First-principles data

crystal  case  theory  remark  lower limit of log10 of the uptake rate on oxidised Co over that on SiO2 (150 °C)  lower limit of log10 of the uptake rate on oxidised Co over that on SiO2 (250 °C)  lower limit of log10 of the uptake rate on oxidised Co over that on SiO2 (350 °C)  upper limit of log10 of the uptake rate on oxidised Co over that on SiO2 (150 °C)  upper limit of log10 of the uptake rate on oxidised Co over that on SiO2 (250 °C)  upper limit of log10 of the uptake rate on oxidised Co over that on SiO2 (350 °C)
wurtzite CoO(0001) (5.7 bridging OH/nm²) as oxidised cobalt, relative to amorphous SiO2 (4.1 OH/nm²)  initial uptake of bis(acetylacetonato)dicarbonylruthenium with no inhibitor, partial pressure of the precursor: 10 Pa  transition-state theory on optB88-vdW//r2SCAN+rVV10 (no better than guessing on published processes)  r2SCAN+rVV10 missed its lab check on sticking probabilities; first steps on ideal surfaces, not a film's selectivity; one patch of a glass that a learned potential made; the limits are for a further step that takes 1 s or no time; the slab has a lower form; this approach missed its lab check on selectivity; this method nearly closes the oxide's gap; uptake on SiO2 is rough; uptake on oxidised Co may be too low  -4.8  2.7  -0.4  2.8  4.7  3.4